First-principles data

rhombohedral Th₂Co₁₇
functional: DFT (r2SCAN)
mean Bader basin volume (Th): 20.0 Å³
mean Bader basin volume (Co): 12.0 Å³

intermetallic SrPt₂Au₄ [I4/mmm]
functional: DFT (r2SCAN)
shear modulus: 36.1 GPa
Young's modulus: 99.6 GPa
Poisson ratio: 0.38
density: 15.7 g/cm³
hydrostatic bulk modulus: 137 GPa
universal anisotropy index: 1.2

intermetallic Ca₃LaTl₄ [R3̄m]
functional: DFT (r2SCAN)
nearest neighbours (Ca–Tl): 3.32 Å
nearest neighbours (La–Tl): 3.38 Å

intermetallic YMgPtAg [F4̄3m]
functional: DFT (r2SCAN)
electrons per atom (filled shells, Y 4d): 2.4
band centre from the Fermi level (filled shells, Y 4d): -2.59 eV
electrons per atom (filled shells, Pt 5d): 9.2
band centre from the Fermi level (filled shells, Pt 5d): -3.15 eV
electrons per atom (filled shells, Ag 4d): 9.8
band centre from the Fermi level (filled shells, Ag 4d): -5.45 eV

actinium scandium neptunium oxide AcScNpO₆ [P3̄1c]
functional: DFT (r2SCAN)
mean electron effective mass: 30.00 electron masses

Cu7Zn3 [C2/m]
functional: DFT (r2SCAN)
mean Bader charge (Cu): -0.09 e
mean Bader charge (Zn): 0.21 e

Ni₃Fe(PO₄)₄ [Pm]
functional: r2SCAN+U
plasma frequency: 0.63 eV
rms Fermi velocity: 1.21 ×10⁵ m/s
resistivity times mean free path: 176 ×10⁻¹⁶ Ω m²
lowest plasma frequency: 0.34 eV
highest plasma frequency: 0.88 eV
resistivity times mean free path along best axis: 103 ×10⁻¹⁶ Ω m²

sodium cerium gold selenide Na₂CeAu₂Se₄ [C2/m]
functional: DFT (r2SCAN)
sizes of spin moments (with spin-orbit coupling, Ce): 0.61 μB

Y2MnNi3As4 [P-4m2]
functional: DFT (r2SCAN)
formation energy: -0.82 eV per atom

intermetallic AuGaAl [F4̄3m]
functional: DFT (r2SCAN)
volume: 18.3 Å³ per atom

V₄InGeC₂ [P6̄m2]
functional: DFT (r2SCAN)
formation energy: -0.49 eV per atom

Ag2HgGeTe3Se [Cm]
functional: r2SCAN+rVV10
distance to the next valence band: 0.03 eV

Mg8IrZn2 [Imm2]
functional: DFT (r2SCAN)
width of hyperbolic range: 0.00 eV
mean interband ε2 from 800 to 2500 nm: 47

Cs3H2Br [P-3m1]
functional: r2SCAN+rVV10
field gradient Vzz (H): -0.016 ×10²¹ V/m²
field gradient's asymmetry (H): 0.00
quadrupole coupling size (H): 0.0011 MHz
highest NQR line (H): 0.0008 MHz
field gradient Vzz (Br): 2.24 ×10²¹ V/m²
field gradient's asymmetry (Br): 0.00

Ba3Ga2Al3 [Cmcm]
functional: DFT (r2SCAN)
mean interband ε2 from 800 to 2500 nm: 21

magnesium aluminum oxide MgAl₂O₄ [R3m]
functional: DFT (r2SCAN)
electrons per atom (filled shells, Al 3p): 0.7
band centre from the valence band top (filled shells, Al 3p): -3.80 eV
electrons per atom (filled shells, O 2p): 5.3
band centre from the valence band top (filled shells, O 2p): -2.66 eV

intermetallic YMg₃Co₈ [R3m]
functional: DFT (r2SCAN)
field gradient Vzz (Y): -1.07 ×10²¹ V/m²
field gradient's asymmetry (Y): 0.00

V₆CN₂ [P4₂/mnm]
functional: DFT (r2SCAN)
field gradient Vzz (C): 0.44 ×10²¹ V/m²
field gradient's asymmetry (C): 0.43
field gradient Vzz (N): 0.46 ×10²¹ V/m²
field gradient's asymmetry (N): 0.02
quadrupole coupling size (N): 0.225 MHz
highest NQR line (N): 0.170 MHz

barium neodymium molybdenum oxide Ba₂NdMoO₆ [C2/m]
functional: r2SCAN+U
bulk modulus: 135 GPa

NaCr(SO₄)₂ [P3̄]
functional: r2SCAN+U
magnetisation: 0.24 T

Sr3RhTi2O9 [P4/mmm]
functional: DFT (r2SCAN)
width of hyperbolic range: 0.62 eV
mean interband ε2 from 800 to 2500 nm: 0.48

Cd₃SiO₅ [P4/nmm]
functional: DFT (r2SCAN)
shear modulus: 44.7 GPa
Young's modulus: 121 GPa
Poisson ratio: 0.36
density: 6.35 g/cm³
hydrostatic bulk modulus: 139 GPa
universal anisotropy index: 0.52

tantalum ruthenium germanide Ta₃Ru₄Ge [Pmmm]
functional: DFT (r2SCAN)
absorption of a small sphere in water (400 to 700 nm): 7.3 μm²/μm³
absorption of a small sphere in water (700 to 1350 nm): 4.6 μm²/μm³

intermetallic Cu₂Ag₈In [C2/m]
functional: DFT (r2SCAN)
states at the Fermi level: 0.27 per eV per atom